First-principles data

| Crystal | Space group | Case | Method | Remark | Result |
|---|---|---|---|---|---|
| Ca₃Ni₄In₄ | - | (001) film, ~8 Å thick, indexed on the ordered crystal's axes, outermost In replaced by Tl | HSE06 | - | calculated electronic band gap 0.00 eV |
| Ca₆Cu₆AsP₃Sb₂ | P6̄ | - | PET-OMAD-S (machine-learned potential) | - | transverse elastic wave velocity in the polycrystal 3.010 km/s; Debye temperature from elastic constants 376.2 K |
| Ru₂Co₃NiAl₆ | Pmmm | point defect Ni_Al⁰ (next to 6 Al, 4 Co, 2 Ni and 2 Ru), 24-atom cell, μ_i = μ_i(pure element) | HSE06 | doubtful: it includes the strain energy of another functional's geometry | formation enthalpy 0.79 eV |
| Ta₆Mo₃W₂Co | Immm | - | optB88-vdW | - | DOS near E_F (about ±0.4 eV) 0.666 states/eV per atom |
| InAl₅P₂As₄ | P1 | point defect Al_As⁰ (site 1 of 4), 24-site supercell | DD-RSH-CAM | doubtful: the moment doesn't fit the electron count, so bands are partly filled on this k-mesh | calculated largest E_g near the Fermi energy 0.577 eV; calculated energy of the lowest unoccupied state relative to the highest occupied state 0.000 eV; net spin magnetization integrated over the cell 1 Bohr magnetons; largest atomic spin magnetic moment 0.111 Bohr magnetons |
| ordered Hf₂.₅Zr₀.₅Co₂(110) | P4/mmm | 6.7-Å-thick slab | PBEsol | - | net magnetic moment μ 0.02 Bohr magnetons per atom |
| Ba₄Ir₂O₉ | P3̄m1 | point defect Se_O (6-fold site), 1/18 substitution | r2SCAN | doubtful | average bond length at the dopant site (2 nearest neighbors) 2.474 Å; relative change in mean atomic volume 1.541 % |
| SrCaZnP₂(100) | Cmc2₁ | 8.2-Å-thick slab | HSE03 | - | calculated minimum direct energy gap 1.214 eV |